Calculated properties

At the r²SCAN+D3(BJ) level, BaMg3La2 in P4/mmm shows an electronic density of states near the Fermi level (within about 0.2 eV) of 0.918 states/eV per atom.

At the HSE06 hybrid DFT level, PdV2S2Se4 in C2/m shows a calculated E_g of 0.00 eV.

According to rVV10, GaSe in Cm has a G_H of 17.84 GPa, an E_Hill of 44.99 GPa and a Poisson's ratio from the Hill-averaged bulk and shear moduli of 0.261.

At the GGA-PBEsol level, Li-site Pt (PtLi) in NaLi2AsO4 in Pmn21 (doped with 25% platinum) (remark: doubtful) shows a total spin magnetic moment of the cell of 0.181 Bohr magnetons and a largest single-site spin moment (m_max) of 0.080 Bohr magnetons.

At the HSE06 hybrid DFT level, a neutral B interstitial (B_i) in MgY3Pd4 in P4/mmm (supercell size: 32 atoms, reference: pure elements) (remark: doubtful: it includes the strain energy of another functional's geometry) shows a formation energy of 1.32 eV.

According to DFT-LDA, a neutral H interstitial (H_i) in β-CaB2H8 in P42/m (supercell size: 44 atoms, reference: pure elements) (remark: doubtful: it includes the strain energy of another functional's geometry) has a formation energy of 2.25 eV.

According to GGA-PBEsol, a neutral Rh vacancy defect (VRh) in Zr2MoRh in P4/mmm (supercell size: 32 atoms, reference: pure elements) has a formation energy of 2.35 eV.

At the PET-OMat-S (machine-learned potential) level, Sr substituting for Ba in BaMn2As2 in I4/mmm (1 in 5) shows a substitution energy of 0.09 eV.

At the HISS+SOC level, LiAuC2(11-20) surface in P-6m2 (5.6 Å thick) (remark: doubtful: it includes the strain energy of another functional's geometry) shows an E_surf of 0.27 J/m^2.

At the WC level, the (110) surface of K2VBr6 in C2/m (11.7 Å film) (remark: doubtful: it includes the strain energy of another functional's geometry) shows an E_surf of 0.05 J/m^2.

At the MN15-L level, Cu-site Co (CoCu) (site 1 of 2) in PtNiCu2 in I-4m2 (doped with 25% cobalt) shows a spin polarization around the Fermi energy of -68.00 %, a total spin magnetic moment of the cell of 4.055 Bohr magnetons and a largest single-site spin moment (m_max) of 2.285 Bohr magnetons.

At the HSE06 hybrid DFT level, Ag-site Mg (MgAg) in Pd5AgSi in P4/mmm (1 out of 4) shows a substitution energy of -1.98 eV.